First-principles data

formula, symmetry, method, result
Ag3PO4, "Pmn21, no. 31", r2SCAN, elastic constant C11 111 GPa; elastic constant C12 72.9 GPa; elastic constant C13 56.6 GPa; elastic constant C22 92.0 GPa; elastic constant C23 48.8 GPa; elastic constant C33 71.2 GPa
Ca5Zn2, "C2/c, no. 15", r2SCAN, elastic constant C11 35.2 GPa; elastic constant C12 17.1 GPa; elastic constant C13 19.5 GPa; elastic constant C22 35.1 GPa; elastic constant C23 21.2 GPa; elastic constant C33 34.0 GPa
Zr4CoRh, "I422, no. 97", r2SCAN, elastic constant C11 169 GPa; elastic constant C12 146 GPa; elastic constant C13 74.6 GPa; elastic constant C33 158 GPa; elastic constant C44 25.6 GPa; elastic constant C66 31.5 GPa
C4H8BF4LiO, "P21/c, no. 14", r²SCAN+rVV10, elastic constant C46 2.4 GPa
Ta2Pd3Se8, Pbam, r2SCAN, elastic constant C11 28.4 GPa; elastic constant C12 12.6 GPa; elastic constant C13 8.4 GPa; elastic constant C22 43.1 GPa; elastic constant C23 10.8 GPa; elastic constant C33 120 GPa
K2Pb(OH)6, "R-3, no. 148", r2SCAN, elastic constant C15 -1.6 GPa
La3Mg2Pt3In, "Amm2, no. 38", r2SCAN, elastic constant C44 27.4 GPa; elastic constant C55 34.1 GPa; elastic constant C66 38.0 GPa
Tb2FeSi2, C2/m, r2SCAN, elastic constant C46 3.5 GPa
Ce(H2PO2)3·H2O, "P-1, no. 2", r²SCAN+rVV10, elastic constant C45 -2.5 GPa; elastic constant C46 0.4 GPa; elastic constant C56 0.3 GPa
SrMnAsF, "P4/nmm, no. 129", r2SCAN, elastic constant C11 122 GPa; elastic constant C12 21.4 GPa; elastic constant C13 38.8 GPa; elastic constant C33 82.0 GPa; elastic constant C44 38.2 GPa; elastic constant C66 33.8 GPa
SrNi2P2, I4/mmm, r2SCAN, elastic constant C11 189 GPa; elastic constant C12 27.5 GPa; elastic constant C13 59.7 GPa; elastic constant C33 88.7 GPa; elastic constant C44 46.4 GPa; elastic constant C66 34.7 GPa
V(CO3)2, "P21/c, no. 14", r²SCAN+U, elastic constant C44 59.0 GPa; elastic constant C55 64.2 GPa; elastic constant C66 22.2 GPa; elastic constant C15 22.8 GPa; elastic constant C25 -4.2 GPa; elastic constant C35 16.2 GPa